Calculated properties

Calculations on Ru on the Ga site (Ru_Ga) in wurtzite gallium nitride (space group P6₃mc) (charge 0, spin 1/2, about Cs symmetry, nucleus: Ga with 4 N at 1.91 to 1.95 Å, 3.25 Å from the atom with the most spin, mean of 2 alike) with r²SCAN on HSE06 geometries (remark: the isotropic part lacks core polarization; in a test radical the isotropic part was over 25% off the all-electron value) yield a ⁶⁹Ga isotropic hyperfine coupling of 22.5 MHz and a ⁶⁹Ga anisotropic hyperfine parameter b (A∥ = a + 2b) of 3.24 MHz.
Calculations on atomic oxygen adsorbed on molybdenum (321) with N(CH₃)₂ preadsorbed at 3.6 per nm² (slab cell with a surface area of 1.11 nm²) with rev-vdW-DF2 yield a shortest O–Mo bond length between adsorbate and surface of 2.02 Å.
With r2SCAN, we obtain for Co segregated at the Σ9 (114)[11̄0] symmetric tilt grain boundary in fcc Ir (area per solute atom of 1.25 nm²) (remark: this method missed its lab check) a solute segregation energy to the lowest-energy site from a substitutional site in bulk Ir (negative if bound) of -0.22 eV.
With DD-PBE0 on HSE06 geometries, we obtain for Co on the La site (Co_La) in A-lanthanum oxide (charge -1, spin 3/2, about C3v symmetry, nucleus: La with 8 O at 2.35 to 3.24 Å, 5.32 Å from the atom with the most spin) (remark: hardly checked against measurements for such a metal; the isotropic part lacks core polarization) an A_iso(¹³⁹La) of 1.19 MHz and an anisotropic HF constant b of ¹³⁹La (defined by A∥ = a + 2b) of 0.36 MHz.
Calculations on interstitial H close to the interface of Al₂O₃ on the In-terminated (001) surface of InAs (0.1 Å into the amorphous Al2O3 from interface 2, the lower cation-terminated (001) face of InAs against Al2O3, bonded to 1 O at charge +1, bonded to 1 O at charge -1, Fermi level at the VBM of InAs, against H2 molecules) with HISS (remark: one site in one model; includes a wider rearrangement of the stack; the H stays a proton, with its electrons on the stack's own atoms; a charge may be bound only by the small cell; not checked against measurements) yield a formation energy (q = 0) of -0.41 eV.
Calculations on the band of the S-H stretch of weakly hydrogen-bonded SH2 bonded to Zn (the higher in wavenumber of 2 such; one mode per cell) at the reacting site before the step S-H* + MoO2Cl2 → S-MoO2Cl* + HCl on zinc-blende ZnS(110), with one H2S for each top Zn, a third of them split into SH and H (1.2 nm² cell) with r²SCAN+rVV10 yield a mean bond length ⟨r⟩ of the stretching bonds of 1.364 Å, a longitudinal interatomic force constant (Cartesian IFC) of the bond of 20.9 eV/Å² and a H-bond length d(H···S) of 2.40 Å.
Calculations on the gas-phase reaction Fe(CO)4(thf) → Fe(CO)3(thf) + CO (thf: tetrahydrofuran) with a collision-limit estimate on PBE0-D3(BJ) (remark: not checked against measurements; a ground state's spin is unsure) yield a log10 of the upper limit to the high-pressure-limit rate constant (s⁻¹) at 200 °C of 8.9, a log10 of the upper limit to the high-pressure-limit rate constant (s⁻¹) at 300 °C of 10.8 and a log10 of the upper limit to the high-pressure-limit rate constant (s⁻¹) at 400 °C of 12.1.
With HSE06 on r²SCAN geometries, we obtain for Mn on Al's site at the Al core of the perfect 60° dislocation in AlAs (space group F-43m) (Burgers vector 1/2⟨110⟩, line along ⟨110⟩, glide plane (111), core structure: glide set, with a 5/7 ring and a single period, one defect per 16.1 Å of line) (remark: the same calculation in r2SCAN missed its lab check in Si; includes the potential of a charged line, which depends on the cell) a dislocation binding energy of the defect with charge -1, positive if attractive of 0.66 eV.
With optB88-vdW//rev-vdW-DF2, we obtain for SiClCH₃/C54-TiSi₂(131) (Si/Ti-terminated, axis convention a < b < c) (remark: the same calculation in rev-vdW-DF2 missed its lab check) a formation energy relative to CH₄(g), SiH₄(g), HCl(g) and H₂(g) of -1.81 eV.
Calculations on the band of the wag of SiH2 bonded to Cl and Ge (one mode per cell) at the reacting site after the step SiH3Cl(g) → SiH2Cl* + H* (at neighbouring atoms of two dimers in one row (bare Si and bare Ge)) on clean, 2×1-reconstructed (001) face of silicon (2.4 nm² per periodic cell) with PBEsol (remark: not checked against measurements; the product may have lower forms) yield an infrared intensity I_⊥ (per cell, field perpendicular to the surface plane) of 93 km/mol.
Calculations on diffusion of the interstitial H along the Σ13 (510)[001] symmetric tilt grain boundary in rock-salt TiN with RPBE (remark: not checked against measurements; a path might leave an antisite behind) yield an excess migration barrier over bulk for the easiest direction of 0.64 eV.
With r²SCAN ΔSCF on r²SCAN+rVV10 geometries, we obtain for a C atom (bonded to 2 H, C and Si) of intact adsorbed Si(nPr)(OMe)3 on Ru(0001) with a quarter monolayer of atomic oxygen adsorbed at hcp hollows in a (2×2) arrangement (surface coverage 0.57 nm⁻²) (remark: its lab check passed, but had no case like this) a C 1s core-level binding energy (CLBE, Fermi-level reference, aligned to one measured peak) of 284.45 eV.
Calculations on gaseous Hf(SiH3)(NMe2)3 (name: tris(dimethylamido)(silyl)hafnium) with r²SCAN-D4//ωB97X-D3(BJ) (remark: not checked against measurements; the ion is at best metastable; a dipole-bound anion wouldn't show in this basis) yield an electron affinity (adiabatic) of -0.14 eV.
With LDA on r²SCAN+rVV10 geometries, we obtain for a free-standing (011) film of 12 cation layers cut from non-polar orthorhombic (Pbcn) ZrO2 (indexed on a 5.0 × 5.6 × 5.2 Å cell, bare) (remark: not checked against measurements; the Pbcn crystal isn't quite a minimum; it may have no barrier to the lower form; only metastable) a surface energy per unit area (mean of both faces) of 1.82 J m-2 and a total energy relative to the bulk m-phase (P21/c) of 562.3 meV per cation.
With r²SCAN+rVV10, we obtain for a loss peak (mostly the O-H stretch of hydrogen-bonded OH bonded to Ga and In) in the infrared difference spectrum (after less before, reacting groups only, field normal to the surface, 20 cm-1 line width) of the step O-H* + HfCl4 → O-HfCl3* + HCl on amorphous InGaZnO4 with 6.9 OH per nm² (1.2 nm² cell) (remark: such values missed their lab check in r2SCAN+rVV10; one small patch, and a learned potential made the glass; the product may have lower forms) a harmonic vibrational frequency of 3369 cm^-1.
With ωB97M-V//r²SCAN+rVV10, we obtain for the reaction Zr(CH3CN)2* + 4 F* → ZrF4(CH3CN)2(g) at the added Zr atom (originally bonded to 6 F) on β-ZrF₄(100) decorated with a single ZrF₄ unit (1.54 nm² slab cell) (remark: not checked against measurements) a desorption energy of the volatile etch product of 3.49 eV.
Calculations on the gas-phase dissociation Hf(NMe2)3(SMe)⁺ → Hf(NMe2)2(SMe)⁺ + NMe2 with ωB97M-V//ωB97X-D3(BJ) (remark: not checked against measurements) yield an energy of dissociation at 0 K of 2.56 eV.
With B2GP-PLYP-D3(BJ)//ωB97X-D3(BJ), we obtain for the gas-phase dissociative electron attachment e⁻ + ZrCl3(dmae) → ZrCl3⁻ + dmae (dmae: 2-dimethylaminoethoxo) (remark: not checked against measurements; a ground state's spin is unsure; spin-contaminated) an E_th (thermochemical, 0 K) of 4.58 eV.
With harmonic transition-state theory on optB88-vdW//rev-vdW-DF2, we obtain for the reaction CH4* → CH3* + H* on Al/Co-terminated CoAl(110) precovered with 6.6 Al(CH3) per nm² (0.91 nm² cell) (remark: the same calculation in rev-vdW-DF2 missed its lab check on clean surfaces' barriers; the barrier may be too high, as the path starts above the reactants' lowest state) a log₁₀ of the forward rate constant k_f (s⁻¹) at 200 °C of -4.0, a log₁₀ of the forward rate constant k_f (s⁻¹) at 300 °C of -1.5, a log₁₀ of the forward rate constant k_f (s⁻¹) at 400 °C of 0.2 and a decadic logarithm of the reactive sticking coefficient at 300 °C in the absence of blocking by the layer of -12.9.
With HSE06 at r²SCAN's lattice, we obtain for N on the O site (N_O) in cubic yttrium oxide (charge +4, C1 symmetry, local vibrational mode: the highest of 3) (remark: its lab check passed, but had no case like this) a harmonic frequency of 1148 cm^-1.
With RPBE on r²SCAN geometries, we obtain for Bi on the N site (Bi_N) in trigonal ditantalum nitride (space group P3̄1m) (most favorable crystallographically distinct site, rich conditions limited only by the pure elements or spontaneous vacancies, no other intermetallics or compounds included) (remark: not checked against measurements) a dissolution energy of Bi from bulk Bi (Ta-rich) of 8.96 eV and a dissolution energy of Bi from bulk Bi (N-rich) of 11.31 eV.
With r²SCAN+rVV10, we obtain for a C atom (in a molecule with no bond to the surface; bonded to 3 H and C; one of 2 alike) of intact adsorbed Hf(MeCp)2Me(OMe) on hydroxylated α-Al2O3(0001), with 15.3 bridging OH per nm² (coverage 0.73 per nm²) a distance from C to its nearest bonded H neighbour of 1.09 Å, a C-H bond length (max) of 1.10 Å, a bond distance R(C–C) of 1.49 Å and a height h above the top non-H atom of the adsorbate-free slab of 3.4 Å.
Calculations on an ordered monolayer of the amine C8H19N (R-NH2 → RNH2*, R = octyl) on pristine (110) facet of Ta (Γ = 5.21 molecules nm⁻², 2/cell) with rev-vdW-DF2 (remark: this kind of calculation missed its lab check) yield an adlayer thickness from the outermost atom of the uncoated surface to that of the adsorbates, disregarding hydrogen of 11.9 Å.
Calculations on the reaction Si-CH3 + H2S → Si-SH + CH4 of one molecule with one Si-CH3 bond in a-SiC:H (42 at.% H, Si₄₀C₄₄H₆₀) (one representative 1.86 Å Si–C bond, attacked Si bonded to 4 C, leaving C bonded to 3 H and 1 Si at 107°, 113° and 114° to the bond, molecule beside it, before reaction) with r²SCAN+rVV10 (remark: the glass is a bond-switching model) yield a distance between the attacked Si and the leaving C of 1.86 Å, a r(Si_attacked–S_molecule) of 4.78 Å, a distance d(S–H) between the molecule's S and the H being transferred of 1.35 Å and a distance between the leaving C and the transferred H of 3.46 Å.
Calculations on gas-phase abstraction from AlH(CH₃)₂ by atomic fluorine to form Al(CH₃)₂ and HF with PBE0-D3(BJ) on a saddle from the learned potential OrbMol-v2 (remark: not checked against measurements; DFT didn't confirm this saddle) yield a ΔE_el(TS) vs. isolated reactants for the S = 1/2 path of -236.7 kJ mol⁻¹.
Calculations on an O atom (bonded to 4 Hf at 2.13 to 2.37 Å; 2.1 Å from the defect's centre; 5.2 Å into the monoclinic HfO2 from the interface) at an O vacancy (charge +2; 5.9 Å into the monoclinic HfO2 from the interface) in a stack of HfO₂ (monoclinic, (001) orientation) on SiO₂ (amorphous) with PBEsol ΔSCF on HSE06 geometries (remark: atoms' shifts narrowly missed their lab check; one small model of the interface) yield an O 1s CLS vs. the average BE in the defect-free m-HfO₂ interior of 0.98 eV, an O 1s binding-energy shift excluding final-state screening, referenced to the average inside monoclinic HfO₂ without the defect of 1.08 eV and an O 1s core-level shift due to final-state effects, taking as reference the mean line inside the defect-free monoclinic HfO₂ layer of -0.10 eV.
With rev-vdW-DF2, we obtain for a parallel bilayer of MgBr2 on ZrSe2 in AbC BcA stacking (sites lettered from the bottom, anions in capitals, strained to a common lattice) (remark: not checked against measurements) an E_VBM − E_vac (top side) of -5.715 eV and an E_CBM − E_vac (top side) of -5.234 eV.
With rev-vdW-DF2, we obtain for an ordered monolayer of the carboxylic acid C13H26O2 (R-COOH → RCOO* + ½ H2, R = dodecyl) on bare CoSi2(111), ending in a Si-Co-Si trilayer (Γ = 5.47 molecules nm⁻², 2/cell) (remark: not checked against measurements) a work function of the surface without the monolayer of 5.31 eV.
With r²SCAN ΔSCF on r²SCAN+rVV10 geometries, we obtain for a C atom (bonded to 2 H, C and Zn, and to W of the surface) of intact adsorbed ZnEt2 on pristine tungsten (110) substrate (surface coverage 0.88 nm⁻²) (remark: its lab check passed, but had no case like this; at best metastable, as a reacted form is lower) a C 1s core-level binding energy (CLBE, Fermi-level reference, aligned to one measured peak) of 283.73 eV.
Calculations on an O atom (bonded to 2 Ga and 1 Zn; to 2 Ga and 2 Zn without the defect; 3.95 Å from the defect) at interstitial H (charge -1; as a hydroxyl; nearest metals Ga at 2.5 Å, Ga at 2.5 Å, In at 2.6 Å, In at 2.7 Å and In at 2.8 Å) in In-Ga-Zn oxide (amorphous, 4:1:1 metal atomic ratio) with HSE06 on r²SCAN geometries (remark: such values missed their lab check; a learned potential made the glass; the structure isn't a minimum in HSE06; metals trap two of the electrons, and in HSE06 such forms are almost never as stable as charge +1; the sign means little, as η is near 1) yield a ¹⁷O quadrupole coupling C_Q (eQV_zz/h) of -4.71 MHz.
Calculations on single Sr atom on free-standing ML 1T-TiS₂ with a top-bottom S vacancy pair at the shortest possible separation with RPBE on r²SCAN+rVV10 geometries (remark: the same calculation in r2SCAN+rVV10 missed its lab check; includes a lasting relaxation of the sheet; the empty opening is metastable) yield an adsorption energy at the most stable site, relative to the isolated atom (positive = bound) of 3.86 eV, an E_TS − E_free atom for penetration through the sheet of -1.93 eV, a relative energy of the deepest site (zero: adatom on pristine sheet) of 0.18 eV and a transition-state energy of through-layer migration, adatom on the pristine layer as reference of 2.10 eV.
Calculations on the surface step Pt(COD)* → Pt(cyclo[CH₂CH₂CHCHCH₂CHCHCH])* + H* on Pt(111) (cod: 1,5-cyclooctadiene) with harmonic transition-state theory on RPBE//rev-vdW-DF2 yield a log₁₀ of the forward rate constant k_f (s⁻¹) at 200 °C of -0.1, a log₁₀ of the forward rate constant k_f (s⁻¹) at 300 °C of 2.2, a log₁₀ of the forward rate constant k_f (s⁻¹) at 400 °C of 3.8 and a 300 °C reverse rate constant per site at unit coverages, log10(k/s⁻¹) of 9.2.